Computed values

When ordered Al0.75In0.25PS3Se (P1, triclinic) is calculated with DFT (r2SCAN), the volume is 24.3 Å³/atom.